1. FeCo$_{2}$Ni intermetallic (P4/mmm): DFT-r2SCAN permittivity at 633 nm (ε1) -8.4, permittivity at 633 nm (ε2) 25